DFT results

Formula  Space group  Case  Theory  Remark  Result
sinoite (Si₂N₂O)  -  C atom occupying a N lattice site (C_N), charge -1, atom: N with 3 Si at 1.70 to 1.75 Å, 2.8 Å from the defect  r²SCAN ΔSCF  such values missed their lab check  core-level N 1s binding-energy shift (relative to the perfect crystal) -0.94 eV; initial-state part of the N 1s shift (relative to the perfect crystal) -0.90 eV; final-state (screening) part of the N 1s shift (relative to the perfect crystal) -0.04 eV
α-quartz SiO2  P3221  As on Si's site next to N on O's site, charge 0, atom: N with 1 As at 1.66 Å and 1 Si at 1.67 Å, part of the defect  HSE06 ΔSCF on r²SCAN geometries  such values missed their lab check  core-level N 1s binding-energy shift (relative to N on O's site at charge -1) 2.96 eV
bare (1̄11) surface of monoclinic HfO₂  -  N atom (in H6NSi2; bonded to 2 Si, and to Hf of the surface) of reacted trisilylamine (split into SiH3 (on O) and H6NSi2 (on Hf)), coverage 0.76 per nm²  HSE06 ΔSCF on r²SCAN+rVV10 geometries  not checked against measurements; other products may be lower  core-level N 1s binding-energy shift (relative to N bonded to 3 Si in gaseous SiH3(NSi2H6)) -1.91 eV
amorphous Si₃N₄ with areal densities of 4.3 × 10¹⁴ NH₂/cm² and 4.3 × 10¹⁴ NH/cm²  -  N atom (bonded to 2 C and Ti; one of 3 alike) of intact adsorbed Ti(NMe2)4, coverage 0.86 per nm²  r²SCAN ΔSCF on r²SCAN+rVV10 geometries  not checked against measurements; one small patch, and a learned potential made the glass; the surface is metastable, as it has a lower form; partly dissociated, with a bond stretched by over 18%; a bond of the surface opens  core-level N 1s binding-energy shift (relative to N bonded to 2 C and Ti in gaseous Ti(NMe2)4) -0.46 eV; initial-state part of the N 1s shift (relative to N bonded to 2 C and Ti in gaseous Ti(NMe2)4) 0.48 eV; final-state (screening) part of the N 1s shift (relative to N bonded to 2 C and Ti in gaseous Ti(NMe2)4) -0.94 eV